1. Li<sub>4</sub>Ca<sub>2</sub>MgSi<sub>2</sub>N<sub>6</sub> [No. 12]: DFT-r2SCAN incompressibility 109 GPa
2. Sc<sub>8</sub>RhTi<sub>31</sub>N<sub>40</sub> (scandium rhodium titanium nitride) [No. 83]: DFT-r2SCAN magnetization M 0.00 μB/atom
3. Ti2TaCN2 [P4/nmm]: DFT-r2SCAN magnetization M 0.00 μB/atom
4. Pd-Sn compound Pd<sub>2</sub>Sn [No. 62]: DFT-r2SCAN shear modulus 22 GPa, tensile modulus 63 GPa
5. MgCdZn2Se4 [I-4]: r²SCAN+rVV10 volume 24.7 Å3/atom
6. CsNaLiAlO<sub>3</sub> [No. 12]: PBE0 volume 15.6 Å3/atom
7. LaBe<sub>3</sub>N<sub>3</sub> (lanthanum beryllium nitride) [No. 223]: DFT-r2SCAN calculated density 5.45 g/cm3, cohesive energy (E<sub>coh</sub>) 5.41 eV/atom
8. NaCdInI<sub>2</sub>Br<sub>2</sub> [No. 62]: DFT-HSE06 calculated band gap 2.78 eV